Calculated properties

formula  space group  case  functional  remark  surface energy [J/m²]
ZrRuTe(1 1 0) surface  Pnma  -  r2SCAN  -  1.14
Lu$_2$RuAl(1 1 0) surface  Fm$\bar{3}$m  -  r2SCAN  -  1.44
Hf3Pt2CuIn2Sb  I-4m2  (100) surface  r2SCAN  -  1.83
aluminum antimonide(1 1 0) surface  F$\bar{4}$3m  -  r²SCAN+rVV10  -  0.77
Li$_3$Ta$_8$Ir$_8$Al$_3$Sn$_5$(2 0 1) surface  Cm  -  r2SCAN  may be polar  2.26
Co2RuAl3  P-3m1  (10-13) surface, no spin  r2SCAN  -  2.81
LiBaSr$_2$Mg$_2$CuP$_4$(11$\bar{2}$3) surface  P3  -  r2SCAN  -  0.71
AlSi$_3$AsSe$_6$(11$\bar{2}$0) surface  R3m  -  r²SCAN+rVV10  -  0.39
TlUVO$_6$(1 0 0) surface  P2$_1$/c  -  r2SCAN  -  0.17
CuVMoO$_6$(1 1 0) surface  P$\bar{1}$  -  r²SCAN+U+rVV10  -  0.74
tetragonal Ag₂₀Bi₃RuF₃₂(211) slab  I-4  -  r2SCAN  perhaps lowered by a distortion  0.45
Cs$_2$NaGdHF$_5$(1 0 0) surface  Amm2  -  r2SCAN  -  0.35